First-principles data

Crystal  Space group  Functional  ΔH_mix relative to CaSnO3 (R-3) and MgSnO3 (R-3) [meV per atom]
calcium magnesium tin oxide CaMgSn2O6  #146  DFT (PBEsol)  11.93